DD-PBE0 on HSE06 geometries gives a nearest-neighbor La$_{\mathrm{Hf}}$–F$_{\mathrm{O}}$ pair in monoclinic hafnium oxide (charge +1, spin 1/2, on the O site with 3 Hf at a mean 2.08 Å, about C1 symmetry, nucleus: O with 1 O at 2.09 Å and 4 Hf at 2.21 to 2.46 Å, 2.09 Å from the atom with the most spin) an a$_{iso}$(¹⁷O) of -70.5 MHz, an axial component of the ¹⁷O hyperfine tensor, (A∥ − A$_{iso}$)/2 of -73.1 MHz, a ¹⁷O quadrupole coupling constant of -7.06 MHz and an atomic spin population (Voronoi partitioning) of 0.449 electrons. HSE gives a nearest-neighbor O$_{\mathrm{i}}$–Ga$_{\mathrm{Al}}$ pair in α-alumina (charge +1, spin 1/2, about C1 symmetry, nucleus: O with 3 Al at 1.87 to 1.99 Å and 1 Ga at 1.90 Å, 2.36 Å from the atom with the most spin) an a$_{iso}$(¹⁷O) of -7.61 MHz, an axial component of the ¹⁷O hyperfine tensor, (A∥ − A$_{iso}$)/2 of -5.90 MHz, a ¹⁷O quadrupole coupling constant of -2.73 MHz, an electric field gradient asymmetry parameter of 0.89, an atomic spin population (Voronoi partitioning) of 0.030 electrons and an atomic s spin population ρ$_{s}$ (PAW sphere) of 0.001 electrons. PBEsol on HSE06 geometries predicts that the point defect Pd$_{\mathrm{Zr}}$ in monoclinic zirconia (charge +1, spin 1/2, about C1 symmetry, nucleus: O with 3 Zr at 2.05 to 2.21 Å, 2.76 Å from the atom with the most spin) (remark: a lower, rearranged state exists) has an a$_{iso}$(¹⁷O) of -5.60 MHz, an axial component of the ¹⁷O hyperfine tensor, (A∥ − A$_{iso}$)/2 of -11.9 MHz and an atomic spin population (Voronoi partitioning) of 0.076 electrons. r²SCAN on HSE06 geometries gives a nearest-neighbor Li$_{\mathrm{i}}$–C$_{\mathrm{Si}}$ pair in alpha-quartz silica (No. 154) (charge 0, spin 1/2, about C1 symmetry, nucleus: O with 1 C at 1.40 Å, 1 Si at 1.66 Å and 1 Li at 1.98 Å, 1.4 Å from the atom with the most spin) (remark: in a test radical the isotropic part was over 25% off the all-electron value) an a$_{iso}$(¹⁷O) of -28.9 MHz and an axial component of the ¹⁷O hyperfine tensor, (A∥ − A$_{iso}$)/2 of -13.9 MHz. HSE gives W on Ga's site in β-Ga2O3 (C2/m) (charge +1, spin 1, on the Ga site with 6 O at a mean 2.00 Å, about C1 symmetry, nucleus: O with 2 Ga at 1.84 to 1.95 Å and 1 W at 2.04 Å, 2.04 Å from the atom with the most spin) an a$_{iso}$(¹⁷O) of -1.67 MHz, an axial component of the ¹⁷O hyperfine tensor, (A∥ − A$_{iso}$)/2 of -3.85 MHz, a ¹⁷O quadrupole coupling constant of 4.90 MHz, an electric field gradient asymmetry parameter of 0.47, an atomic spin population (Voronoi partitioning) of 0.102 electrons and a spin-up minus spin-down p occupation in the atom's PAW sphere of 0.036 electrons. r²SCAN on HSE06 geometries gives a nearest-neighbor V$_{\mathrm{O}}$–Mg$_{\mathrm{Hf}}$ pair in ordered Hf$_{0.5}$Zr$_{0.5}$O$_{2}$ (No. 7) (polar orthorhombic phase, Hf and Zr in alternate (001) planes, charge +1, spin 1/2, on the O site with 2 Hf and 1 Zr at a mean 2.11 Å, about C1 symmetry, nucleus: O with 2 Hf at 2.15 to 2.22 Å and 2 Zr at 2.20 to 2.22 Å, 2.73 Å from the atom with the most spin) (remark: this charge is never the stable one; in a test radical the isotropic part was over 25% off the all-electron value) an a$_{iso}$(¹⁷O) of -2.78 MHz and an axial component of the ¹⁷O hyperfine tensor, (A∥ − A$_{iso}$)/2 of -3.93 MHz.